Simulation summary

At the rev-vdW-DF2 level, the decomposition of adsorbed Rh(cyclo[CCHCHCHCH])(1,5-cyclooctadiene) to adsorbed Rh(1,5-cyclooctadiene) and adsorbed cyclo[CCHCHCHCH] on the (100) surface of rhodium (cod: 1,5-cyclooctadiene) shows a Rh-C bond length in the transition state (breaking bond) of 3.12 angstrom, an absolute value of the transition-state imaginary frequency, frozen slab of 34 cm-1, a q_Bader(ads) at the TS of -0.10 e and a ZPE correction to the forward barrier of 0.04 eV.